First-principles data

Formula; System; Theory; Remark; Soft-mode wavenumber along a [cm^-1]; Soft-mode frequency (E ∥ b) [cm^-1]; Frequency of the c-polarised soft phonon [cm^-1]; Soft-mode fraction of the ionic dielectric constant along a; Soft-mode fraction of the ionic dielectric tensor component ε_ion,bb; Soft-mode fraction of the ionic dielectric tensor component ε_ion,cc
perovskite-type KTaO3 in which niobium replaces 6 of the tantalum atoms in 8 formula units; stress-free SQS, one configuration, sp. gr. Cm, pseudocubic c ≥ b ≥ a; r2SCAN+rVV10; "this method missed its lab check; the cell is polar, so this may be a frozen ferroelectric's response; one mode may be slightly unstable; the soft mode is very sensitive to the pseudopotentials"; 160; 160; 75; 0.32; 0.32; 0.20
perovskite-type SrZrO3/BaZrO3 superlattice with (111) interfaces; 1 and 1 cation planes in turn, stress-free, space group Pmn21, pseudocubic axes a ≤ b ≤ c; r2SCAN+rVV10; "this method missed its lab check; the cell is polar, so this may be a frozen ferroelectric's response"; 114; 77; 77; 0.19; 0.10; 0.10
Ruddlesden-Popper Ba4Ti3O10; (001) film at 0% biaxial strain, space group Fmm2, the ideal Ruddlesden-Popper cell's axes a ≤ b; r2SCAN+rVV10; "this method missed its lab check; the cell is polar, so this may be a frozen ferroelectric's response; r2SCAN+rVV10 missed a lab check of how strain shifts anatase's soft mode"; 168; 168; 119; 0.40; 0.40; 0.17
(La, Li) co-doped rutile TiO2 (2 Ti-site La and 2 interstitial Li in 8 f.u.); most stable configuration found, cell and ions fully relaxed, P1 symmetry, ideal rutile axes (a ≤ b); LDA; "the same calculation in r2SCAN+rVV10 missed its lab check; the rutile cell is partly reconstructed; another form of the cell is lower in this method; undoped rutile TiO2 comes out much too soft"; 220; 188; 231; 0.11; 0.08; 0.08